First-principles data

TaMo$_3$Ru$_4$Au$_4$ (space group Imm2, #44); DFT-HSE06 (remark: doubtful: the cell and its end members may not have kept one structure); energy relative to the composition-weighted average of TaRuAu and MoRuAu in their I4mm forms: 3.523 meV/atom